DFT results

orthorhombic BaPtInSn2 [Imm2]
functional: PET-OMAD-S (machine-learned potential)
ΔEf: -0.68 eV atom⁻¹

hexagonal NaAlPH [P6_3mc]
functional: PBEsol
ΔEf: -0.46 eV atom⁻¹

tetragonal Rb4OSe [P4/mmm]
functional: LDA
ΔEf: -1.08 eV atom⁻¹

LiZrIrPb [F-43m]
functional: MS2
ΔEf: -0.56 eV atom⁻¹

Sc4As3S [Cmmm]
functional: MS-B86bl
ΔEf: -1.56 eV atom⁻¹

Pt6Ge2S [P-62m]
functional: WC
remark: doubtful: it includes the strain energy of another functional's geometry
ΔEf: -0.17 eV atom⁻¹

tetragonal HfSiO4 [I-4m2]
functional: RPA@r2SCAN
ΔEf: -3.13 eV atom⁻¹
experimental value: HfSiO4 (hafnon (zircon structure), I41/amd): formation enthalpy = -2050.6 kJ/mol (298 K, drop solution calorimetry)

orthorhombic BaCaSiBi [Pmmm]
functional: PET-OMAD-S (machine-learned potential)
ΔEf: -0.42 eV atom⁻¹

Li4Mg2ZnCdAs4 [I-42m]
functional: SCAN
ΔEf: -0.70 eV atom⁻¹

cubic ScAuPtZn [F-43m]
functional: PET-OMat-S (machine-learned potential)
ΔEf: -0.76 eV atom⁻¹

orthorhombic HfGa2 [Cmcm]
functional: MACE-MPA-0 (machine-learned potential)
ΔEf: -0.41 eV atom⁻¹

tetragonal MgZrGa6 [P4/mmm]
functional: r2SCAN+D3(BJ)
ΔEf: -0.28 eV atom⁻¹

ScInCdAl [Pmmm]
functional: TM
ΔEf: -0.34 eV atom⁻¹

orthorhombic In2GaP3 [Cmc2_1]
functional: PET-MAD-S 1.6 (machine-learned potential)
ΔEf: -0.40 eV atom⁻¹

tetragonal MgHg2ZnSe4 [P-42m]
functional: PBEsol
ΔEf: -0.56 eV atom⁻¹

In2Si2TeS5 [Cm]
functional: SevenNet-l3i5+D3(BJ) (machine-learned potential)
ΔEf: -0.60 eV atom⁻¹

monoclinic Ti2GeSi3 [C2]
functional: PBEsol
ΔEf: -0.62 eV atom⁻¹

tetragonal Ti2WNi [P4/mmm]
functional: PBEsol
ΔEf: -0.22 eV atom⁻¹

tetragonal Ni2Au [I4/mmm]
functional: PET-OMat-S (machine-learned potential)
ΔEf: 0.10 eV atom⁻¹

cubic MgHg3Se4 [P-43m]
functional: PET-OMAD-S (machine-learned potential)
ΔEf: -0.44 eV atom⁻¹

monoclinic Ba2SrMg2Bi4 [C2/m]
functional: r²SCAN
ΔEf: -0.92 eV atom⁻¹

ScIrSi [P-62m]
functional: SCAN
remark: doubtful: it includes the strain energy of another functional's geometry
ΔEf: -1.22 eV atom⁻¹

orthorhombic CsK2LiCl4 [Cmmm]
functional: r2SCAN+D3(BJ)
ΔEf: -2.19 eV atom⁻¹

orthorhombic Hf2CuAl [Amm2]
functional: BLYP
remark: doubtful: it includes the strain energy of another functional's geometry
ΔEf: -0.24 eV atom⁻¹